compound & space group & case & functional & remark & result \\
\hline
La3SnSb2 & Immm & (100) surface, 9.0 Å film & hybrid DFT (HSE06) & doubtful: it includes the strain energy of another functional's geometry & specific surface energy 0.9 J/m^2 \\
Ca3Mg3Pd5AuGa6 & P31m & middle pair & hybrid DFT (HSE06) & - & density of states N(E) averaged over approximately EF ± 0.4 eV 0.336 states/eV per atom \\
Y3Rh9Sn3Si2 & P-62m & Lu substituting for Y, 1 in 6 & DFT (r2SCAN) & - & density of states N(E) averaged over approximately EF ± 0.4 eV 0.270 states/eV per atom \\
Cs2AgCuBr6 & I4/mmm & barium atom occupying a cesium lattice site, 12.5% Ba substitution & hybrid DFT (HSE06) & doubtful: the k-mesh, or the interpolation on it, may be too coarse & calculated largest energy gap near the Fermi level 1.835 eV \\
BaPtAl6 & P4/mmm & neutral native platinum interstitial, 32-atom simulation cell & rSCAN & - & density of states N(E) averaged over approximately EF ± 0.4 eV 0.281 states/eV per atom \\
In2AlSb3 & Cmc21 & - & DFT (LDA) & doubtful: it includes the strain energy of another functional's geometry & heat of formation 0.0 eV/atom \\
Ti6Ga2O & Fm-3m & - & PBEsol+DMFT & - & maximum long-time d-shell magnetic moment in the paramagnetic phase 0.145 μ_B; max. instantaneous d moment 1.643 μ_B \\
AlSiO3 & P-31m & - & DFT (LDA) & - & conduction-band effective mass 1.11 m_e \\
Mn2PtPd(110) surface & Pmmm & film thickness 8.9 Å & DFT-PBEsol & not the ground state & density of states N(E) averaged over approximately EF ± 0.2 eV 0.456 states/eV per atom; spin polarization near EF -13.48 % \\
OsOF3 & Cmcm & - & HSE06+D3(BJ) & - & calculated electronic band gap 0.0 eV \\
Sr2RuH6(110) surface & Fm-3m & film thickness 8.0 Å & hybrid DFT (HSE06) & - & calculated electronic band gap 2.8 eV \\
YNb2O6 & C2/m & (010) surface, 5.7 Å film & hybrid DFT (HSE06) & - & density of states N(E) averaged over approximately EF ± 0.2 eV 0.191 states/eV per atom \\
Zr6C2O & Pnnm & - & hybrid DFT (HSE06) & - & density of states N(E) averaged over approximately EF ± 0.4 eV 0.526 states/eV per atom \\
Mg2SiO4 & I41/amd & Nb substituting for Mg, 1 in 8 & DFT (r2SCAN) & - & substitution energy 4.3 eV \\
nickel monosilicide(100) surface & Pmmn & film thickness 5.9 Å & DFT (r2SCAN) & - & specific surface energy 1.6 J/m^2 \\
Cu3AsS4 & P-43m & lead atom occupying an arsenic lattice site, 1 in every 4 substituted & DFT-PBEsol & - & substitution energy -0.3 eV \\